DFT (r2SCAN) predicts that Sr2AgZn3 (Imm2, orthorhombic) has a σ_abs/V for a small spherical nanoparticle in water at λ = 400–700 nm of 33 μm²/μm³ and a σ_abs/V for a small spherical nanoparticle in water at λ = 700–1350 nm of 6.9 μm²/μm³.
DFT (r2SCAN) predicts that Ni4Rh4Cu (I4/mmm) has a σ_abs/V for a small spherical nanoparticle in water at λ = 400–700 nm of 11 μm²/μm³ and a σ_abs/V for a small spherical nanoparticle in water at λ = 700–1350 nm of 2.5 μm²/μm³.
DFT (r2SCAN) predicts that HfNiSi (Pnma) has a σ_abs/V for a small spherical nanoparticle in water at λ = 400–700 nm of 13 μm²/μm³ and a σ_abs/V for a small spherical nanoparticle in water at λ = 700–1350 nm of 3.8 μm²/μm³.
DFT (r2SCAN) gives WNi9Si2 (P4/mmm, tetragonal) a σ_abs/V for a small spherical nanoparticle in water at λ = 400–700 nm of 12 μm²/μm³ and a σ_abs/V for a small spherical nanoparticle in water at λ = 700–1350 nm of 2.8 μm²/μm³.
DFT (r2SCAN) predicts that Pd12AuIn3 (P4/mmm, tetragonal) has a σ_abs/V for a small spherical nanoparticle in water at λ = 400–700 nm of 19 μm²/μm³ and a σ_abs/V for a small spherical nanoparticle in water at λ = 700–1350 nm of 4.6 μm²/μm³.
r2SCAN+rVV10 predicts that In3Sn2Bi2 (Immm, orthorhombic) has a σ_abs/V for a small spherical nanoparticle in water at λ = 400–700 nm of 6.8 μm²/μm³ and a σ_abs/V for a small spherical nanoparticle in water at λ = 700–1350 nm of 1.9 μm²/μm³.
DFT (r2SCAN) gives Sr3Ga2Ge3 (Cmcm, orthorhombic) a σ_abs/V for a small spherical nanoparticle in water at λ = 400–700 nm of 10 μm²/μm³ and a σ_abs/V for a small spherical nanoparticle in water at λ = 700–1350 nm of 5.0 μm²/μm³.
DFT (r2SCAN) gives Nb2Cu2GeSi (P4mm, tetragonal) a σ_abs/V for a small spherical nanoparticle in water at λ = 400–700 nm of 12 μm²/μm³ and a σ_abs/V for a small spherical nanoparticle in water at λ = 700–1350 nm of 4.5 μm²/μm³.